| Crystal | Space group | Functional | Result |
|---|---|---|---|
| SrCoRuO$_{5}$ | C2/c, No. 15 | r2SCAN+U | density of states effective mass for electrons 0.99 m0; conduction band effective density of states N$_{c}$ at 300 K 2.5e+19 cm⁻³; spacing of the two lowest conduction bands in the spin channel of the CBM 0.11 eV; E$_{CBM}$(opposite spin) − E$_{CBM}$ 0.38 eV; m$_{h}$* 2.1 m0; hole DOS mass m$_{dh}$ 4.9 m0 |
| LaMgAuSi2 | I-4m2 | r2SCAN | CIE L* 75; redness (a*) -2; CIE b* -1; C*$_{ab}$ 3 |
| Cu2AgZn | Cmcm | r2SCAN | CIE L* 92; redness (a*) 0.00; CIE b* 14; C*$_{ab}$ 14 |
| MgPd6Sb2 | C2/m | r2SCAN | ε$_{2}$^inter(3 eV) 9.6; ε$_{2}$^inter(5 eV) 6.6 |
| K2PdSb2 | Cmcm | HSE06 | calculated smallest direct gap 1.44 eV; calculated electronic band gap E$_{g}$ with SOC included 1.20 eV; calculated lowest direct energy gap with spin–orbit effects 1.42 eV |
| LaCo2CmO6 | Pmc21 | r2SCAN+U | M$_{tot}$ 0.00 μB per formula unit |
| Cs$_{2}$NiCrSe$_{4}$ | C2/c, No. 15 | r2SCAN+rVV10 | shortest Cr–Se distance 2.29 Å; shortest Ni–Se distance 2.33 Å; shortest Cs–Se distance 3.55 Å |
| C$_{2}$I$_{2}$F$_{4}$ | P2$_{1}$/c, No. 14 | r2SCAN+rVV10 | cell volume per atom 19.8 Å^3/atom |